zinc blende GaAs, B–O complex (B_{Ga}–O_{As}), charge 0, spin 1/2, about C3v symmetry, nucleus: As with 1 B at 2.06 Å and 3 Ga at 2.47 to 2.49 Å, 2.06 Å from the atom with the most spin, mean of 3 alike by r2SCAN on HSE06 geometries (remark: this charge is never the stable one; the isotropic part lacks core polarization; in a test radical the isotropic part was over 25% off the all-electron value) → isotropic part of the ⁷⁵As hyperfine interaction -17.2 MHz, axial component T of the As-75 hyperfine tensor (A∥ = a_iso + 2T) 4.89 MHz
wurtzite GaN (space group P63mc), As on N's site next to Sc on Ga's site, charge +2, spin 1, about Cs symmetry, nucleus: As with 3 Ga at 2.39 to 2.41 Å and 1 Sc at 2.52 Å, part of the defect and with the most spin by HSE06 (remark: the isotropic part lacks core polarization; in a test radical the isotropic part was over 25% off the all-electron value) → isotropic part of the ⁷⁵As hyperfine interaction -44.1 MHz, axial component T of the As-75 hyperfine tensor (A∥ = a_iso + 2T) -86.7 MHz